Computed values

Q: What does DFT (PBEsol) give for the band of the wag of BH2 bonded to Ge and Si (mixed with the Ge-B stretch of BH2 bonded to Ge and Si; bend of SiH bonded to B and two Si; the lower in wavenumber of 2 such; one mode per cell) at the reacting site after the step BH3(g) → BH2* + H* (at the two atoms of one dimer (bare Si and bare Ge)) on otherwise H-terminated Si(001)-2×1 (in-plane cell area of 2.4 nm²) (remark: not checked against measurements; the product may have lower forms; rough, from few k-points)?
A: The IR intensity per cell summed over both in-plane directions is 32 km/mol.

Q: What does rev-vdW-DF2 give for the band of the antisymmetric N-H stretch of NH2 bonded to Hf and Si (mixed with the N-H stretch of weakly hydrogen-bonded NH bonded to two Si; one mode per cell) at the reacting site after the step N-H* + Hf(NMe2)4 → N-Hf(NMe2)3* + HNMe2 on β-Si3N4(0001) with 6.0 NH2/nm² and 6.0 NH/nm² (in-plane cell area of 1.5 nm²) (remark: not checked against measurements; the product may have lower forms)?
A: The out-of-plane IR intensity per cell is 3.9 km/mol.

Task: estimate the r2SCAN+rVV10 result for the band of the torsion of OH2 bonded to Zn (mixed with the bend of OH bonded to Zn; 4 modes per cell) on hydroxylated wurtzite ZnO(10-10) surface with 3.0 terminal OH, 3.0 bridging OH and 3.0 adsorbed H2O per nm² (in-plane cell area of 1.3 nm²) (remark: not checked against measurements).
Answer: out-of-plane IR intensity per cell 20 km/mol

Q: What does rev-vdW-DF2 give for the band of the bend of GeH bonded to two Ge and Si (mixed with the bend of GeH bonded to Ge and two Si; 2 modes per cell) on Si0.5Ge0.5(100), with OH on each dimer's Si and H on its Ge, on alternate sides of the row (1.2 nm² cell) (remark: not checked against measurements; one random arrangement of the alloy)?
A: The out-of-plane IR intensity per cell is 0.1 km/mol.

Task: estimate the rev-vdW-DF2 result for the band of the antisymmetric deformation of CH3 bonded to N (8 modes per cell) at the reacting site after the step O-H* + HfCp(NMe2)3 → O-Hf(C5H5)(NMe2)2* + HNMe2 on SiO2(101) (α-cristobalite, 4.9 single silanols/nm²) (in-plane cell area of 1.6 nm²) (remark: not checked against measurements; the product may have lower forms).
Answer: out-of-plane IR intensity per cell 17 km/mol

Q: What does DFT (PBEsol) give for the band of the twist of SiH2 bonded to C and Ge (mixed with the rock of CH3 bonded to Si; one mode per cell) at the reacting site after the step SiH3CH3(g) → SiH2CH3* + H* (at two bonded surface atoms (bare Ge and bare Ge)) on otherwise H-covered Ge(110) (1.4 nm² cell) (remark: not checked against measurements; the product may have lower forms)?
A: The out-of-plane IR intensity per cell is 0.3 km/mol.

Task: estimate the DFT (PBEsol) result for the band of the scissor of CH2 bonded to C and three Ru (one mode per cell) at the reacting site before the step Et* + H* → C2H6 (earlier: C2H6 dissociates at a bond to H) on Ru(0001) with no preadsorbed species (in-plane cell area of 1.0 nm²) (remark: not checked against measurements).
Answer: out-of-plane IR intensity per cell 0.8 km/mol

Task: estimate the rev-vdW-DF2 result for the band of the O-H stretch of OH bonded to two Al (the lower in wavenumber of 2 such; one mode per cell) at the reacting site before the step O-H* + SiMe3(NMe2) → O-SiMe3* + HNMe2 on hydroxylated α-Al2O3(0001), with 15.3 bridging OH per nm² (1.4 nm² cell) (remark: not checked against measurements).
Answer: out-of-plane IR intensity per cell 6.2 km/mol